First-principles data

crystal & space group & functional & remark & result & experimental value \\
\hline
SrCdSb$_2$O$_7$ & Imma & G0W0 with the Bethe-Salpeter equation (from r²SCAN) & estimated for the indirect exciton, with the direct one at 3.76 eV & computed E$_g$^opt (G0W0+BSE) 3.67 eV & - \\
Rb$_5$GeO$_3$(NH)(NH$_2$) & P-1 & G0W0 with the Bethe-Salpeter equation (from r²SCAN) & - & computed E$_g$^opt (G0W0+BSE) 3.29 eV; energy of the lowest-lying direct excitonic state at the G₀W₀+BSE level 3.29 eV; computed exciton binding energy included in the optical gap 0.77 eV & - \\
C$_{18}$H$_{16}$N$_4$S$_2$ & P2$_1$/c & G0W0 with the Bethe-Salpeter equation (from r²SCAN) & estimated for the indirect exciton, with the direct one at 1.74 eV & computed E$_g$^opt (G0W0+BSE) 1.45 eV & - \\
silicon(IV) oxide & Ia-3 & G0W0 with the Bethe-Salpeter equation (from r²SCAN) & - & computed E$_g$^opt (G0W0+BSE) 8.80 eV; energy of the lowest-lying direct excitonic state at the G₀W₀+BSE level 8.90 eV; computed exciton binding energy included in the optical gap 1.06 eV & SiO2 (phase not stated): band gap 9.0 eV (indirect) \\